Task: estimate the HSE06 result for CuIr3Hf4 (space group I4/mmm, No. 139).
Answer: electronic density of states near the Fermi level (within about 0.4 eV) 0.414 states/eV per atom

Task: estimate the r2SCAN result for a neutral missing vanadium atom (next to 5 C and 1 N) in V2Ti4C3N3 (space group P4mm, No. 99) (48-atom cell).
Answer: electronic density of states near the Fermi level (within about 0.4 eV) 0.376 states/eV per atom

Task: estimate the PBEsol result for Zn incorporated on the Tl sublattice in NiCuTl2F6 (space group P4/mmm, No. 123) (1 in 6) (remark: not the ground state).
Answer: electronic density of states near the Fermi level (within about 0.4 eV) 0.389 states/eV per atom, spin polarisation near the Fermi level -34.51 %, total magnetization of the cell 5.799 Bohr magnetons and maximum local spin moment 1.657 Bohr magnetons

Task: estimate the LDA result for Ti incorporated on the Hf sublattice in BiHfMg (space group I4/mmm, No. 139) (1 in 10).
Answer: electronic density of states near the Fermi level (within about 0.4 eV) 0.472 states/eV per atom

Task: estimate the r2SCAN+rVV10 result for a neutral missing vanadium atom in Ni5V (space group Cmmm, No. 65) (36-atom cell).
Answer: electronic density of states near the Fermi level (within about 0.4 eV) 1.223 states/eV per atom

Q: What does r2SCAN give for La8Ge5Te (space group I-4, No. 82)?
A: The electronic density of states near the Fermi level (within about 0.4 eV) is 0.691 states/eV per atom.

Task: estimate the r2SCAN result for neutral interstitial Mo in AlMoSr4O8 (space group Cmmm, No. 65) (28-atom cell).
Answer: electronic density of states near the Fermi level (within about 0.4 eV) 0.122 states/eV per atom, spin polarisation near the Fermi level 99.73 % and total magnetization of the cell 8 Bohr magnetons

Task: estimate the PBEsol result for vanadium incorporated on the Cr sublattice in CrN (space group I4/mmm, No. 139) (1 in 16).
Answer: electronic density of states near the Fermi level (within about 0.4 eV) 0.719 states/eV per atom, spin polarisation near the Fermi level 4.76 %, total magnetization of the cell 2.733 Bohr magnetons and maximum local spin moment 1.979 Bohr magnetons

Task: estimate the rev-vdW-DF2 result for O incorporated on the N sublattice (site 2 of 7) in Ti3Zr2Hf2N7 (space group R3m, No. 160) (14.3% O).
Answer: electronic density of states near the Fermi level (within about 0.4 eV) 0.397 states/eV per atom

Task: estimate the vdW-DF3-opt1 result for RuTa3 (space group Fm-3m, No. 225).
Answer: electronic density of states near the Fermi level (within about 0.4 eV) 0.653 states/eV per atom

Task: estimate the PBEsol result for PdFe4Ni2 (space group P-1).
Answer: electronic density of states near the Fermi level (within about 0.4 eV) 1.004 states/eV per atom, spin polarisation near the Fermi level -43.87 % and maximum local spin moment 2.664 Bohr magnetons

Task: estimate the PBEsol result for Cd substituting for Zn in Cu6Zn (space group R-3) (1 in 4).
Answer: electronic density of states near the Fermi level (within about 0.4 eV) 0.303 states/eV per atom